DFT results

PBEsol+DMFT gives HfNbRuZn in I4/mmm a long-time d-shell moment in the paramagnet (maximum over sites) of 0.193 Bohr magnetons, a max. d-shell μ_inst of 1.778 Bohr magnetons and a quasiparticle mass enhancement of 1.146.
PBEsol+DMFT gives tetragonal V2Co3 in No. 139 (at p = 16 GPa) a long-time d-shell moment in the paramagnet (maximum over sites) of 0.398 Bohr magnetons, a max. d-shell μ_inst of 1.857 Bohr magnetons and a quasiparticle mass enhancement of 1.557.
PBEsol+DMFT gives TiWNbC3 in P3m1 a long-time d-shell moment in the paramagnet (maximum over sites) of 0.066 Bohr magnetons, a max. d-shell μ_inst of 1.649 Bohr magnetons and a quasiparticle mass enhancement of 1.040.
PBEsol+DMFT predicts that tetragonal Fe2CuAl3 in No. 123 (-1.5% axial strain in the [110] direction) has a long-time d-shell moment in the paramagnet (maximum over sites) of 0.362 Bohr magnetons, a max. d-shell μ_inst of 1.643 Bohr magnetons and a quasiparticle mass enhancement of 1.472.
PBEsol+DMFT predicts that tetragonal HfTaMo2 in No. 123 has a long-time d-shell moment in the paramagnet (maximum over sites) of 0.164 Bohr magnetons, a max. d-shell μ_inst of 1.760 Bohr magnetons and a quasiparticle mass enhancement of 1.103.
PBEsol+DMFT gives tetragonal NiPdAu2Sn8 in No. 139 a long-time d-shell moment in the paramagnet (maximum over sites) of 0.050 Bohr magnetons, a max. d-shell μ_inst of 0.966 Bohr magnetons and a quasiparticle mass enhancement of 1.044.
PBEsol+DMFT gives tetragonal PtRuCuAl in No. 131 a long-time d-shell moment in the paramagnet (maximum over sites) of 0.300 Bohr magnetons, a max. d-shell μ_inst of 1.449 Bohr magnetons and a quasiparticle mass enhancement of 1.232.
PBEsol+DMFT predicts that AuRhTe2 in R-3m has a long-time d-shell moment in the paramagnet (maximum over sites) of 0.000 Bohr magnetons, a max. d-shell μ_inst of 1.120 Bohr magnetons and a quasiparticle mass enhancement of 1.030.
PBEsol+DMFT predicts that trigonal ZrCo2P2 in No. 164 (+3% axial strain in the [11-20] direction) has a long-time d-shell moment in the paramagnet (maximum over sites) of 0.136 Bohr magnetons, a max. d-shell μ_inst of 1.388 Bohr magnetons and a quasiparticle mass enhancement of 1.238.
PBEsol+DMFT gives tetragonal BaMn2Bi2 in No. 139 (at p = 1.5 GPa) a long-time d-shell moment in the paramagnet (maximum over sites) of 4.692 Bohr magnetons and a max. d-shell μ_inst of 4.728 Bohr magnetons.
PBEsol+DMFT predicts that Hf3Rh2Pt in P4/mmm has a long-time d-shell moment in the paramagnet (maximum over sites) of 0.088 Bohr magnetons, a max. d-shell μ_inst of 1.226 Bohr magnetons and a quasiparticle mass enhancement of 1.044.
PBEsol+DMFT gives tetragonal VZrTaO6 in No. 102 a long-time d-shell moment in the paramagnet (maximum over sites) of 1.942 Bohr magnetons and a max. d-shell μ_inst of 2.143 Bohr magnetons.
PBEsol+DMFT gives trigonal AlLaNi2As2 in No. 164 a long-time d-shell moment in the paramagnet (maximum over sites) of 0.000 Bohr magnetons, a max. d-shell μ_inst of 0.936 Bohr magnetons and a quasiparticle mass enhancement of 1.080.
PBEsol+DMFT gives hexagonal MgTiAu2 in No. 194 a long-time d-shell moment in the paramagnet (maximum over sites) of 0.403 Bohr magnetons, a max. d-shell μ_inst of 1.768 Bohr magnetons and a quasiparticle mass enhancement of 1.368.
PBEsol+DMFT predicts that tetragonal RhIr4Al5 in No. 123 has a long-time d-shell moment in the paramagnet (maximum over sites) of 0.064 Bohr magnetons, a max. d-shell μ_inst of 1.109 Bohr magnetons and a quasiparticle mass enhancement of 1.036.
PBEsol+DMFT predicts that Nb6CN2 in P-31m has a long-time d-shell moment in the paramagnet (maximum over sites) of 0.034 Bohr magnetons, a max. d-shell μ_inst of 1.681 Bohr magnetons and a quasiparticle mass enhancement of 1.096.
PBEsol+DMFT gives NbCoSi in F-43m a long-time d-shell moment in the paramagnet (maximum over sites) of 0.044 Bohr magnetons and a max. d-shell μ_inst of 1.716 Bohr magnetons.
PBEsol+DMFT gives CuO in I41/a (on the lattice of AgO) a long-time d-shell moment in the paramagnet (maximum over sites) of 0.024 Bohr magnetons and a max. d-shell μ_inst of 0.883 Bohr magnetons.
PBEsol+DMFT gives PtPdNi2Si2 in P4mm a long-time d-shell moment in the paramagnet (maximum over sites) of 0.000 Bohr magnetons, a max. d-shell μ_inst of 0.952 Bohr magnetons and a quasiparticle mass enhancement of 1.085.
PBEsol+DMFT predicts that orthorhombic NiSi (nickel monosilicide) in No. 59 (+4.5% [010]/[100] shear strain) has a long-time d-shell moment in the paramagnet (maximum over sites) of 0.000 Bohr magnetons, a max. d-shell μ_inst of 0.967 Bohr magnetons and a quasiparticle mass enhancement of 1.113.
PBEsol+DMFT predicts that trigonal HfMoSi2C4 in No. 156 has a long-time d-shell moment in the paramagnet (maximum over sites) of 0.243 Bohr magnetons, a max. d-shell μ_inst of 1.738 Bohr magnetons and a quasiparticle mass enhancement of 1.179.
PBEsol+DMFT predicts that rhombohedral Pb2SnNbO6 in No. 160 has a long-time d-shell moment in the paramagnet (maximum over sites) of 0.273 Bohr magnetons, a max. d-shell μ_inst of 1.453 Bohr magnetons and a quasiparticle mass enhancement of 1.205.
PBEsol+DMFT gives hexagonal ZrTiSi in No. 189 a long-time d-shell moment in the paramagnet (maximum over sites) of 0.126 Bohr magnetons, a max. d-shell μ_inst of 1.630 Bohr magnetons and a quasiparticle mass enhancement of 1.104.
PBEsol+DMFT predicts that RuB in P-6m2 has a long-time d-shell moment in the paramagnet (maximum over sites) of 0.069 Bohr magnetons, a max. d-shell μ_inst of 1.508 Bohr magnetons and a quasiparticle mass enhancement of 1.128.
PBEsol+DMFT predicts that cubic ZrRuFeSn in No. 216 has a long-time d-shell moment in the paramagnet (maximum over sites) of 0.170 Bohr magnetons, a max. d-shell μ_inst of 1.720 Bohr magnetons and a quasiparticle mass enhancement of 1.464.
PBEsol+DMFT predicts that MgVO3 in Cmcm (-2% uniaxial strain along [001]) has a long-time d-shell moment in the paramagnet (maximum over sites) of 1.008 Bohr magnetons and a max. d-shell μ_inst of 1.583 Bohr magnetons.
PBEsol+DMFT predicts that monoclinic AgMnO2 in No. 13 (same cell size and shape as NaMnO2) has a long-time d-shell moment in the paramagnet (maximum over sites) of 3.877 Bohr magnetons and a max. d-shell μ_inst of 3.961 Bohr magnetons.
PBEsol+DMFT gives hexagonal MoN2 (molybdenum dinitride) in No. 194 (+1.6% axial strain in the [1-100] direction) a long-time d-shell moment in the paramagnet (maximum over sites) of 0.051 Bohr magnetons and a max. d-shell μ_inst of 1.673 Bohr magnetons.
PBEsol+DMFT gives tetragonal BaNbNO2 in No. 99 a long-time d-shell moment in the paramagnet (maximum over sites) of 0.033 Bohr magnetons and a max. d-shell μ_inst of 1.462 Bohr magnetons.
PBEsol+DMFT gives tetragonal Sc2TiZnN in No. 123 a long-time d-shell moment in the paramagnet (maximum over sites) of 0.196 Bohr magnetons, a max. d-shell μ_inst of 1.622 Bohr magnetons and a quasiparticle mass enhancement of 1.159.
PBEsol+DMFT predicts that orthorhombic Nb (niobium) in No. 70 has a long-time d-shell moment in the paramagnet (maximum over sites) of 0.104 Bohr magnetons, a max. d-shell μ_inst of 1.735 Bohr magnetons and a quasiparticle mass enhancement of 1.113.
PBEsol+DMFT predicts that IrNiCu4 in P4/mmm has a long-time d-shell moment in the paramagnet (maximum over sites) of 0.219 Bohr magnetons, a max. d-shell μ_inst of 0.998 Bohr magnetons and a quasiparticle mass enhancement of 1.237.